Calculated properties

tetragonal BiCrTiO6 [No. 102] by r2SCAN+U => mean local plus induced spin moment per Cr atom 3 μ_B
monoclinic Sc2V2O7 [No. 12] by r2SCAN+U => mean local plus induced spin moment per V atom 1 μ_B
MgCrF6 [R-3] by r2SCAN+U => mean local plus induced spin moment per Cr atom 2 μ_B
MgMo2O5 [Cmcm] by r²SCAN => mean local plus induced spin moment per Mo atom 1.86 μ_B
NaAc3Mn2O9 [P-3m1] by r2SCAN+U => mean local plus induced spin moment per Mn atom 3 μ_B
triclinic FeNbF6 [No. 2] by r2SCAN+U => mean local plus induced spin moment per Fe atom 4 μ_B, mean local plus induced spin moment per Nb atom 1 μ_B
AgNi(SO4)2 [C2/m] by r2SCAN+U => mean local plus induced spin moment per Ag atom 1 μ_B, mean local plus induced spin moment per Ni atom 2 μ_B
tetragonal InVBr2F [No. 123] by r2SCAN+U => mean local plus induced spin moment per V atom 3 μ_B
tetragonal Na2NiNpO6 [No. 139] by r2SCAN+U => mean local plus induced spin moment per Ni atom 1 μ_B
Na2ScCrS4 [P2/m] by r²SCAN => mean local plus induced spin moment per Cr atom 3 μ_B
monoclinic BaMoF5 [No. 15] by r2SCAN+U => mean local plus induced spin moment per Mo atom 3 μ_B
trigonal MgNi2O3 [No. 164] by r²SCAN => mean local plus induced spin moment per Ni atom 1.91 μ_B
monoclinic BaCaGdSbO6 [No. 15] by r²SCAN => mean local plus induced spin moment per Gd atom 7 μ_B
skutterudite PrFe4As12 by r²SCAN => mean local plus induced spin moment per Fe atom 0.23 μ_B
hexagonal CsGdTeS [No. 187] by r2SCAN+rVV10 => mean local plus induced spin moment per Gd atom 7 μ_B
RbNiPaTe4 [P21/m] by r²SCAN => mean local plus induced spin moment per Ni atom 0.26 μ_B